Calculated properties

We ran rev-vdW-DF2 on the cyclic adsorbate cyclo[C(CHCH₂)CHCHCHCH] on an Ir(111) slab and found that its q_Bader(ads) is -0.24 e, its adsorption-induced work function shift Δφ for a surface area of 1.03 nm² per adsorbate is -1.24 eV and its highest harmonic wavenumber of the adsorbate is 3102 cm-1. When SiH3(NiPr2) adsorbed on bare Ru(0001) (coverage 0.99 per nm², intact) is calculated with r²SCAN+rVV10 (remark: at best metastable, as a reacted form is lower in r2SCAN+rVV10), the total Bader charge summed over the adsorbate atoms, net of nuclear charge is 0.05 e and the change in surface work function due to the adsorbate is -0.90 eV. When CO adsorbed on the mixed cobalt/silicon-terminated (100) face of CoSi already covered with 8.5 SiCl species per square nanometer (in-plane cell area 1.17 nm²) is calculated with rev-vdW-DF2 (remark: the layer rearranges into a higher form than its reference, and a lower one may exist; the search may have missed a lower arrangement of the layer), the q_Bader(ads) is -0.24 e, the ΔΦ (after minus before adsorption) is 0.06 eV and the highest harmonic wavenumber of the adsorbate is 1990 cm-1. When atomic F on free-standing single-layer WS₂ (coverage of 0.72 nm⁻²) is calculated with r²SCAN+rVV10, the total Bader charge summed over the adsorbate atoms, net of nuclear charge is -0.53 e, the vacuum energy level shift on adsorption is 0.33 eV and the size of the Hirshfeld-partitioned spin moment on the adsorbed species is 0.31 μB. When Br2 adsorbed on hydroxylated monoclinic HfO2(-111), with 2.3 terminal OH and 2.3 bridging OH per nm² (coverage 0.76 per nm², intact) is calculated with r²SCAN+rVV10, the total Bader charge summed over the adsorbate atoms, net of nuclear charge is -0.13 e and the vacuum energy level shift on adsorption is 0.26 eV. When adsorbed IrF₂ on Al/Ir-terminated IrAl(110) is calculated with rev-vdW-DF2, the q_Bader(ads) is -1.15 e, the adsorption-induced work function shift Δφ for a surface area of 1.02 nm² per adsorbate is -0.12 eV and the highest harmonic wavenumber of the adsorbate is 475 cm-1. When TiCl₂ on Al-terminated gamma-TiAl(110) is calculated with rev-vdW-DF2, the q_Bader(ads) is -0.50 e, the adsorption-induced work function shift Δφ for a surface area of 1.37 nm² per adsorbate is 0.16 eV and the highest harmonic wavenumber of the adsorbate is 364 cm-1. When the cyclic adsorbate cyclo[C(O)CCHCHCHCHCHCH] on a Cu(111) slab is calculated with rev-vdW-DF2, the q_Bader(ads) is -0.98 e, the adsorption-induced work function shift Δφ for a surface area of 0.9 nm² per adsorbate is -0.77 eV and the highest harmonic wavenumber of the adsorbate is 3058 cm-1. When CHCCHC on the (0001) surface of cobalt is calculated with rev-vdW-DF2, the q_Bader(ads) is -1.14 e, the adsorption-induced work function shift Δφ for a surface area of 0.85 nm² per adsorbate is -0.52 eV and the highest harmonic wavenumber of the adsorbate is 3028 cm-1. We ran rev-vdW-DF2 on PO(ads) on Al₃Ti(110) with Al termination and found that its q_Bader(ads) is -2.00 e, its adsorption-induced work function shift Δφ for a surface area of 1.4 nm² per adsorbate is 0.00 eV and its highest harmonic wavenumber of the adsorbate is 609 cm-1. We ran r²SCAN+rVV10 on H₂O adsorbed on α-cristobalite SiO₂(101) with 4.9 F per nm² (molecular adsorption, coverage 0.61 nm⁻²) and found that its total Bader charge summed over the adsorbate atoms, net of nuclear charge is 0.01 e and its vacuum energy level shift on adsorption is -0.33 eV. When cyclo[CH2CHCHCHCHCH] adsorbed on Si-terminated hexagonal MoSi2(10-11) is calculated with rev-vdW-DF2, the q_Bader(ads) is -1.57 e, the adsorption-induced work function shift Δφ for a surface area of 1.07 nm² per adsorbate is -0.69 eV and the highest harmonic wavenumber of the adsorbate is 3070 cm-1. When SiCl2CH3 adsorbed on Si-terminated Mo3Si(110) is calculated with rev-vdW-DF2, the q_Bader(ads) is -0.36 e, the adsorption-induced work function shift Δφ for a surface area of 1.35 nm² per adsorbate is 0.20 eV and the highest harmonic wavenumber of the adsorbate is 3031 cm-1. When CH₃C(CH)C(CH₂)CH₂(ads) on RuAl(100) with Al termination is calculated with rev-vdW-DF2, the q_Bader(ads) is -1.65 e, the adsorption-induced work function shift Δφ for a surface area of 1.07 nm² per adsorbate is 0.12 eV and the highest harmonic wavenumber of the adsorbate is 3077 cm-1. We ran rev-vdW-DF2 on the Al-terminated Al₃Ta(110) surface with adsorbed Al(CH₃CH(CH₂)CH₃)Cl and found that its q_Bader(ads) is -0.34 e, its adsorption-induced work function shift Δφ for a surface area of 1.4 nm² per adsorbate is -0.04 eV and its highest harmonic wavenumber of the adsorbate is 3000 cm-1. When adsorbed SiCH₃ on Ni/Si-terminated NiSi(111) is calculated with rev-vdW-DF2, the q_Bader(ads) is 0.16 e, the adsorption-induced work function shift Δφ for a surface area of 1.16 nm² per adsorbate is -0.26 eV and the highest harmonic wavenumber of the adsorbate is 3032 cm-1.